Q: What does MS1 give for Co substituting for Cu in 2H-YCuO2 (space group P63/mmc) (1 in 8) (remark: doubtful: it includes the strain energy of another functional's geometry)?
A: The substitution energy is 0.44 eV.

Task: estimate the DFT-r2SCAN result for trigonal Pt₄SSe₂Te₅ (space group No. 156).
Answer: density of states within about 0.4 eV of the Fermi level 0.331 states/eV per atom

Q: What does DFT-PBEsol give for Ni at the Cr position (Ni_Cr) in trigonal CrTiWN₃ (space group No. 156) (1 of 4 replaced)?
A: The substitution energy is 2.09 eV.

Q: What does MS1 give for Ge at the In position (Ge_In) (site 4 of 4) in rhombohedral CdIn₄P₄S (space group No. 160) (1 of 16 replaced) (remark: doubtful: the moment doesn't fit the electron count, so bands are partly filled on this k-mesh)?
A: The calculated widest gap near the Fermi level is 0.525 eV and the calculated gap between filled and empty levels is 0.000 eV.

Q: What does DFT-PBEsol give for the (11-20) surface of IrPd5 (space group P-6m2) (6.8 Å film)?
A: The work function is 4.88 eV.

Task: estimate the DFT-HSE06 result for As at the Al position (As_Al) in cubic Nb₃Al₂C (space group No. 213) (1 of 8 replaced) (remark: doubtful: it includes the strain energy of another functional's geometry).
Answer: substitution energy 0.85 eV

Task: estimate the DFT-r2SCAN result for the (100) surface plane of tetragonal SrYSe₂F (space group No. 129) (8.1 Å slab).
Answer: ionization energy 4.64 eV

Task: estimate the r²SCAN+rVV10 result for neutral antisite S on the Sn sublattice (S_Sn) (site 2 of 2) in trigonal Hf₃Sn₂S₅Se₅ (space group No. 156) (45-atom supercell, referenced to the pure elements).
Answer: formation energy 2.70 eV